Simulation summary

monoclinic ZrO2(-111) hydroxylated to 4.5 bridged OH groups/nm², Zr atom (in C3H9NOZr; bonded to N and O, and to 3 O of the surface) of the adsorbed product of the step (O)2Zr(NEtMe)2* + H2O → (O)2Zr(NEtMe)(OH)* + HNEtMe (earlier: Zr(NEtMe)4 binds at O-H and loses NEtMe as HNEtMe, then the grafted group loses NEtMe as HNEtMe to another O-H), surface coverage 0.75 nm⁻²
functional: HSE06 ΔSCF on r2SCAN+rVV10 geometries
remark: not checked against measurements; the product may have lower forms; less sure for a transition metal in a compound
core-level Zr 3d5/2 binding-energy shift (relative to Zr bonded to 4 N in gaseous Zr(NEtMe)4): 0.24 eV